HSE06 ΔSCF gives an N atom (bonded to 1 Al at 1.90 Å and 3 Ga at 1.95 to 1.96 Å; 3.2 Å from the defect's centre; 1.0 Å into the Al0.25Ga0.75N from the interface at the Ga face (0001) of GaN) at an N vacancy (charge 0; spin moment 1 μB; 1.0 Å into the Al0.25Ga0.75N from the interface at the Ga face (0001) of GaN) in a stack of commensurately strained Al0.25Ga0.75N on (0001) GaN (remark: atoms' shifts narrowly missed their lab check; one small model of the interface; the alloy is an ordered stand-in; the mean of any spin-split line) a XPS binding-energy shift of N 1s from the same atom's defect-free value of -0.16 eV. r²SCAN ΔSCF gives an interstitial Ta atom in GaN (gallium(III) nitride) (charge +3, atom: N with 1 Ta at 1.97 Å and 3 Ga at 1.98 to 1.99 Å, 2.0 Å from the defect) (remark: such values missed their lab check; metastable, as the same atoms form a lower defect) a ΔE_B(N 1s) relative to the perfect crystal of 1.28 eV, an initial-state N 1s binding-energy shift with respect to the pristine crystal of 1.40 eV and a core-hole screening component of the nitrogen 1s XPS chemical shift vs. the defect-free crystal of -0.12 eV. HSE06 ΔSCF on r²SCAN+rVV10 geometries predicts that an N atom (in C6H18N3Ti; bonded to 2 C and Ti; one of 3 alike) of the adsorbed product of the step O-H* + Ti(NMe2)4 → O-Ti(NMe2)3* + HNMe2 on 4H-SiC(0001), with one OH on each top Si atom (coverage 1.02 per nm²) (remark: not checked against measurements; an idealized termination; the product may have lower forms) has a N 1s binding energy shift relative to N bonded to 2 C and Ti in gas-phase TDMAT of -0.03 eV. r²SCAN ΔSCF on r²SCAN+rVV10 geometries predicts that an N atom (bonded to 2 C and Si, and to Ti of the surface; one of 2 alike) of intact adsorbed SiH(NMe2)3 on clean (101)-oriented anatase-type TiO2 surface (coverage 0.86 per nm²) (remark: not checked against measurements; at best metastable, as a reacted form is lower) has a N 1s core-level shift relative to N bonded to 2 C and Si in gas-phase SiH(NMe2)3 of 0.85 eV, a ΔBE_initial(N 1s) vs. N bonded to 2 C and Si in SiH(NMe2)3(g) of 2.38 eV and a ΔE_FS(N 1s) relative to N bonded to 2 C and Si in gaseous SiH(NMe2)3 of -1.53 eV. PBEsol ΔSCF on r²SCAN+rVV10 geometries gives an N atom (in C6H18HfN3; bonded to 2 C and Hf) of the adsorbed product of the step Hf(NMe2)4 → Hf(NMe2)3* + NMe2* on clean Ta(110) (coverage 0.81 per nm²) (remark: not checked against measurements; the product may have lower forms; the hole is probably overscreened in this small cell; a charge-transfer final state, so the main line may lie higher) a N 1s core-level shift relative to N bonded to 2 C and Hf in gas-phase Hf(NMe2)4 (adsorbate-free surface's work function added) of 0.08 eV. RPBE ΔSCF on r²SCAN+rVV10 geometries predicts that an N atom (bonded to 2 C and Si) of intact adsorbed SiH2(NEt2)2 on pristine NiSi(010) in the Pnma setting with b as the smallest lattice parameter (coverage 0.44 per nm²) (remark: not checked against measurements; the thin slab distorts; the surface is metastable, as it has a lower form) has a core-level N 1s binding-energy shift (relative to N bonded to 2 C and Si in gaseous SiH2(NEt2)2, after adding the adsorbate-free surface's work function) of -0.23 eV. HSE06 ΔSCF predicts that an N atom (bonded to 1 H at 1.01 Å and 3 Ga at 1.94 to 2.02 Å; bonded to the added H; 1.5 Å into the GaN from the interface at the Ga face (0001) of GaN) at interstitial H (charge +1; 1.3 Å into the GaN from the interface at the Ga face (0001) of GaN) in a stack of Al2O3 film on the GaN(0001) substrate (remark: atoms' shifts narrowly missed their lab check; one small model of the interface; the glass has partly ordered) has a N 1s core-level shift relative to the mean binding energy inside defect-free GaN of 1.35 eV. PBEsol ΔSCF on r²SCAN+rVV10 geometries gives an N atom (in C8H24N4Ta; bonded to 2 C and Ta; N-C 1.44 to 1.45 Å, N-Ta 2.04 Å; one of 2 alike) of reacted Ta(NMe2)5 (split into C8H24FN4Ta (with F from the slab, with no bond to the surface) and C2H6N (on Si)) on (2×1)-reconstructed Si(100) surface with each dimer atom capped by one F (coverage 0.85 per nm²) (remark: not checked against measurements; other products may be lower) a N 1s core-level shift referenced to N with 2 C neighbours and one Ta neighbour in Ta(NMe2)5 vapour, averaged over 5 such atoms of 0.23 eV.